First-principles data

Q: What does PBEsol give for Mg substituting for Co in Heusler NbCo2Al in Fm-3m (1 in 16)?
A: The substitution energy is 1.94 eV.

Q: What does BLYP give for LaPdGaAl(11-20) in R3m (film thickness 8.5 Å)?
A: The electronic DOS in a window of about ±0.2 eV centered on the Fermi energy is 0.806 states/eV per atom.

Task: estimate the HSE06 result for K2N2F(010) in C2/m (film thickness 5.7 Å).
Answer: electronic DOS in a window of about ±0.2 eV centered on the Fermi energy 0.361 states/eV per atom

Task: estimate the PBEsol result for V4Ru3Co in P4/mmm.
Answer: lowest zone-center optical phonon frequency (negative if imaginary) 89.66 1/cm

Q: What does r²SCAN+SOC give for Ba5In2Sn in Fmmm?
A: The electronic DOS in a window of about ±0.4 eV centered on the Fermi energy is 0.948 states/eV per atom.

Q: What does PBEsol give for a Cu dopant on a Ni site in Li2NiO6I in R3 (1 out of 4) (remark: doubtful: the cell isn't fully relaxed)?
A: The substitution energy is 0.87 eV.

Q: What does BEEF-vdW give for Sc10Sb5As3Se2 in Pm (remark: doubtful: it includes the strain energy of another functional's geometry)?
A: The mixing enthalpy with respect to I4/m Sc5Sb4Se and I4/m Sc5As4Se is 21.88 meV/atom.

Task: estimate the WC result for the (110) surface of Y5ScAl4 in P4/mmm (10.1 Å film).
Answer: WF 2.83 eV

Task: estimate the PBEsol result for IrAsTe in P2_13.
Answer: theoretical maximum gap around the Fermi energy 0.713 eV and theoretical energy separation between the highest filled and lowest empty states 0.713 eV

Task: estimate the PBEsol result for a (10-10)-oriented film of LaScPd2Ga2 (approximately 12 Å thick, with Zn on the outermost Ga sites).
Answer: electronic DOS in a window of about ±0.2 eV centered on the Fermi energy 0.680 states/eV per atom

Q: What does HISS give for a Br dopant on an I site in AgCu2I4 in I-4 (1 out of 20)?
A: The electronic DOS in a window of about ±0.4 eV centered on the Fermi energy is 0.605 states/eV per atom.

Task: estimate the HSE12s result for a 2D sheet of WSnS2Te2 in Cm (N = 3 layers).
Answer: theoretical E_g 0.00 eV